Computed values

- the Ir-rich antiphase boundary on (1 1 1) with displacement vector 1/2[1 -1 1] in CsCl-type IrAl: PBEsol + Landauer transport (remark: the same calculation in r2SCAN missed its lab check on pure metals' clean boundaries; may not be converged) area-specific resistance 4.26 fΩ m², mean electron reflectivity 58.2 %, conductance per area from the Landauer formula 0.1367 ×10¹⁵ S/m²
- Si-terminated fluorite NiSi2(111) / C11b WSi2(110) junction, listed from the bottom up, matched at 4:3 surface cells, strained by up to 1.6%, close-packed rows parallel: PBEsol + Landauer transport (remark: the same calculation in r2SCAN missed its lab check on sharp joins of pure metals; an idealized interface; sensitive to the cell, as the crystal has few channels) area-specific resistance 5.77 fΩ m², average reflection probability for electrons incident from the lower NiSi2 83.2 %, average electron reflection probability on incidence from the upper WSi2 29.7 %, conductance per area from the Landauer formula 0.09777 ×10¹⁵ S/m²
- hcp Os(0001)–bcc W(110) contact, listed from the bottom up, matched at 15:14 surface cells, strained by up to 1%, each crystal's close-packed rows turned from the last one's by 11°: PBEsol + Landauer transport (remark: the same calculation in r2SCAN missed its lab check; an idealized interface) area-specific resistance 1.16 fΩ m², average reflection probability R for electrons incident from the lower Os side 66.2 %, average reflection probability R for electrons incident from the upper W side 46.2 %, conductance per area from the Landauer formula 0.4841 ×10¹⁵ S/m²
- Σ13 (320)[001] symmetric tilt grain boundary in rock-salt TaC: r2SCAN + Landauer transport (remark: this method missed its lab check on pure metals' clean boundaries; may not be converged) area-specific resistance 1.38 fΩ m², mean electron reflectivity 59.6 %, conductance per area from the Landauer formula 0.4314 ×10¹⁵ S/m²
- fcc iridium (111) junction with a 4-atomic-plane hcp rhenium (0001) liner, listed from the bottom up, strained by up to 1%, close-packed rows parallel, the two leads aligned: r2SCAN + Landauer transport (remark: this method missed its lab check on sharp joins of pure metals; an idealized interface) area-specific resistance 1.03 fΩ m², mean electron reflectivity 65.7 %, conductance per area from the Landauer formula 0.6376 ×10¹⁵ S/m²
- W/W2B/W via interface, bcc (110) on both sides, with ≈10 Å of melt-quenched W2B, the lowest in energy of 3 small samples, listed from the bottom up, close-packed rows parallel: PBEsol + Landauer transport (remark: the same calculation in r2SCAN missed its lab check on sharp joins of pure metals; a learned potential made the glass; the film has reacted with the leads) area-specific resistance 2.81 fΩ m², mean electron reflectivity 71.5 %, conductance per area from the Landauer formula 0.2539 ×10¹⁵ S/m²
- fcc Ir(111) / 4 atomic planes of CsCl-type RuAl(110) / fcc Ir(111) junction, listed from the bottom up, matched at 15:8:15 surface cells, strained by up to 2.2%, close-packed rows parallel, the two leads twinned: LAK + Landauer transport (remark: the same calculation in r2SCAN missed its lab check on sharp joins of pure metals; an idealized interface) area-specific resistance 2.27 fΩ m², mean electron reflectivity 80.6 %, conductance per area from the Landauer formula 0.3545 ×10¹⁵ S/m²
- Σ41 (910)[001] symmetric tilt grain boundary in fcc Al: LAK + Landauer transport (remark: the same calculation in r2SCAN missed its lab check) area-specific resistance 0.197 fΩ m², mean electron reflectivity 22.0 %, conductance per area from the Landauer formula 1.120 ×10¹⁵ S/m²